Computed values

Compound	Symmetry	Case	Functional	Remark	Result
amorphous HfO2 with 6.7 F per nm²	-	F atom (bonded to Mo, and to Hf of the surface; one of 3 alike) of intact adsorbed MoF6, coverage 0.84 per nm²	r2SCAN ΔSCF on r2SCAN+rVV10 geometries	not checked against measurements; one small patch, and a learned potential made the glass; the surface is metastable, as it has a lower form; a bond of the surface opens	F 1s XPS chemical shift referenced to the F atom bonded to Mo in the free MoF6 molecule -2.48 eV; F 1s binding-energy shift excluding final-state relaxation, relative to F bound to Mo in gaseous MoF6 -1.39 eV; screening contribution to the F 1s binding energy shift with respect to F bound to Mo in gaseous MoF6 -1.09 eV
clean (10-10) surface of wurtzite ZnO	-	Al atom (in CH3Al; bonded to C, and to 3 O of the surface) of the adsorbed product of the step AlMe2* → AlMe* + Me* (earlier: AlMe3 monomer dissociates at its bond to Me), coverage 0.75 × 10¹⁴ cm⁻²	r2SCAN ΔSCF on r2SCAN+rVV10 geometries	its lab check passed, but had no case like this; its calibration, in a metal, may not carry over; the product may have lower forms	Al 2p3/2 binding energy (referenced to the vacuum level of the adsorbate-free surface, calibrated to one measured line) 78.41 eV
Rh	Fm-3m, No. 225	cleavage along the (311) plane, interlayer spacing 1.15 Å at the cleavage plane	DFT-r2SCAN	r2SCAN probably overstates the clean faces' magnetism	energy per unit area to pull the two half-crystals rigidly apart by 0.15 Å 0.159 J m-2; energy per unit area to pull the two half-crystals rigidly apart by 0.3 Å 0.532 J m-2; energy per unit area to pull the two half-crystals rigidly apart by 0.45 Å 1.001 J m-2; energy per unit area to pull the two half-crystals rigidly apart by 0.54 Å 1.298 J m-2; energy per unit area to pull the two half-crystals rigidly apart by 0.6 Å 1.497 J m-2; energy per unit area to pull the two half-crystals rigidly apart by 0.8 Å 2.142 J m-2
additional lanthanum atom in the amorphous Ti47N33O20 matrix	-	seeded in the largest open-volume sites and relaxed, site-averaged	RPBE on r2SCAN geometries	not checked against measurements; a learned potential made the glass; the glass settled further at some sites	solution energy relative to bulk La -0.66 eV
the gas-phase silylation Ti(CH3CH(CH3)O)4 + SiH4 → Ti(CH3CH(CH3)O)3(SiH3) + CH3CH(CH3)OH	-	-	PBE0-D3(BJ)//ωB97X-D3(BJ)	not checked against measurements	H(TS) − H(separated reactants) at 298 K on the singlet (S = 0) surface 139.7 kJ mol⁻¹
a-InGaZnO (In:Ga:Zn = 2:3:1)	-	O atom (of a hydroxyl; neighbours Ga at 1.87 Å (which has 4 O), Ga at 2.26 Å (5 O), In at 2.32 Å (6 O); H at 0.993 Å; 0.99 Å from the defect) at interstitial H (charge +1; as a hydroxyl; nearest metals Zn at 2.3 Å, Zn at 2.4 Å, Ga at 2.4 Å, Ga at 2.5 Å and In at 3.0 Å)	LAK ΔSCF on r2SCAN geometries	a learned potential made the glass; without the cell's charged background, about 0.2 eV higher per unit of positive charge	O 1s core-level shift (CLS) from the mean O binding energy in the pristine film 1.46 eV
H3PO4-assisted hydrolysis of the Si–O bond in Si(OH)3–OPO(OH)2 (PSG cluster model) in aqueous solution	-	associative attack at 1 molar etchant, with 3 more water molecules included explicitly	ωB97M-V/SMD//B3LYP-D4	this method missed its lab check	ΔG of the reactant complex vs. separated reactants (25 °C) -14.5 kJ mol⁻¹; Gibbs energy ΔG of the post-reactive complex relative to the reactants at infinite separation (25 °C) -5.7 kJ mol⁻¹
gas-phase dissociative ionization e⁻ + Se(NEt2)(OH) → Se(NEt2) + OH⁺ + 2 e⁻	-	-	B2GP-PLYP-D3(BJ)//ωB97X-D3(BJ)	not checked against measurements	0 K thermochemical limit for the reaction 15.41 eV
Al(CH3CH(CH2)CH3)3 adsorbed on Al-terminated RuAl(100) precovered with 13.6 O per nm²	-	1.61 nm² surface supercell	optB88-vdW//rev-vdW-DF2	the same calculation in rev-vdW-DF2 missed its lab check on clean surfaces; the surface itself rearranges; the layer rearranges into a lower form than its reference; an adsorbed state may be short-lived; the search may have missed a lower arrangement of the layer; may include a further rebuilding of the surface	adsorption energy (negative values indicate binding) -1.86 eV
AlH2(acac) adsorbed on Al-terminated Ni2Al3(10-11)	-	acac: acetylacetonate	RPBE//rev-vdW-DF2	the same calculation in rev-vdW-DF2 missed its lab check; a bond is so stretched that an adsorbate may be little more than its pieces	adsorption energy (negative values indicate binding) -1.51 eV; ΔE_f [Al(s), CH4(g), H2O(g), H2(g) reference] 3.67 eV
Ta	Im-3m	randomly placed Sb atoms on Ta sites, 3.0 per 100 lattice sites	r2SCAN on PBEsol geometries	-	approximate Ta share of the projected DOS at the Fermi level 100 %; approximate Sb share of the projected DOS at the Fermi level 0.0 %
a-In-Ga-O (cation ratio In:Ga = 1:2)	-	Ga atom (bonded to 4 O; 3.64 Å from the defect) at an O vacancy with two H 3.5 and 4.1 Å away (charge 0; as two H on metals; the missing O was bonded to 1 In and 2 Ga; the metals nearest to the vacant site are Ga at 2.0 Å, In at 2.0 Å, Ga at 2.3 Å, In at 3.0 Å and In at 3.5 Å)	HSE06 on r2SCAN geometries	such values missed their lab check; a learned potential made the glass	C_Q(⁷¹Ga) -20.1 MHz
CHCC(CH)O adsorbed on Ir(100)	-	-	rev-vdW-DF2	-	Bader net charge Q_ads -0.66 e; change in work function due to adsorption of one adsorbate per 1.19 nm² 0.23 eV; highest harmonic wavenumber of the adsorbate 2990 1/cm
uncovered (110) face of molybdenum	-	N atom (bonded to 2 C and Si, and to Mo of the surface) of intact adsorbed SiH3(NEt2), coverage 0.89 × 10¹⁴ cm⁻²	r2SCAN+rVV10	at best metastable, as a reacted form is lower	interatomic distance between bonded N and C atoms 1.49 Å; interatomic distance between bonded N and Si atoms 1.85 Å; N–Mo bond length to the surface 2.33 Å; z coordinate relative to the highest non-hydrogen atom of the slab without adsorbate 2.4 Å
shorted FeCAP made of (001)-oriented Pca21 HfO2 and (111)-oriented, titanium-terminated TiN electrodes	-	8 cation planes thick, rock-salt TiN strained to fit the film, abrupt single-domain model, polarization counted from cubic fluorite, with 1/2 O added for each outermost cation at its top interface, polarized away from the top interface	r2SCAN+rVV10	not checked against measurements	n-type Schottky barrier shift at the top interface with respect to the stoichiometric case -0.16 eV
gaseous Ge(OH)2	-	name: dihydroxogermanium	binary-encounter-Bethe (BEB) theory on G0W0 levels//ωB97X-D3(BJ)	not checked against measurements	total electron-impact ionization cross section at 100 eV 7.25 Å²; total electron-impact ionization cross section at 200 eV 5.93 Å²; total electron-impact ionization cross section at 500 eV 3.57 Å²; total electron-impact ionization cross section at 1000 eV 2.19 Å²